Computed values

Calculations on hexagonal SnTi4P2S (space group No. 187) with r2SCAN yield a spectral extent of optical hyperbolicity of 0.00 eV and a mean imaginary part of the interband dielectric function from 800 to 2500 nm of 36.